Formula & System & Functional & Remark & EB(Rh 3d5/2) (EF = 0, calibrated to one experimental line) [eV] & Rh 3d5/2 chemical shift referenced to the substrate's own Rh 3d5/2 line [eV] \\
\hline
clean Rh(111) surface & surface Rh atom (bonded to 2 H and 9 Rh; 0.2 Å above the adsorbate-free surface's top heavy atom) beside intact adsorbed H2, coverage 1.01 per nm² & PBEsol ΔSCF on r²SCAN+rVV10 geometries & partly dissociated, with a bond stretched by over 18%; at best metastable, as a reacted form is lower & 307.32 & 0.10 \\